DFT results

Crystal & Symmetry & System & Method & Result \\
\hline
intermetallic NiIr5 & #65 & - & r2SCAN & longest distance from Ir to its first shell of neighbours 2.742 Å \\
RuIrNi2Al4 & Pmm2 & +1.5% biaxial strain in the (001) plane & r2SCAN & longest distance from Ir to its first shell of neighbours 3.027 Å; strain normal to the (001) plane -1.122 % \\
intermetallic Ir2Co3PtAl2 & #47 & -0.5% biaxial strain in the (001) plane & r2SCAN & longest distance from Ir to its first shell of neighbours 2.736 Å; strain normal to the (001) plane 0.577 % \\
cobalt palladium iridium germanide (CoPd2IrGe8) & #5 & at 3 GPa & r2SCAN & longest distance from Ir to its first shell of neighbours 2.736 Å; change in volume -2.101 % \\